Calculations on ordered In0.5Ga0.25Al0.25As0.75P0.25 [Cm, monoclinic] (+1% biaxial strain parallel to (001)) with r2SCAN+SOC yield a strain energy E_s of 1.845 meV per atom and an average in-plane normal stress (+ tensile, − compressive) of 1.180 GPa.
With LDA, we obtain for wurtzite ZnTe (uniaxial [11-20] strain of +1.5%, laterally clamped) a strain energy E_s of 1.585 meV per atom and a tension-positive uniaxial stress of 1.354 GPa.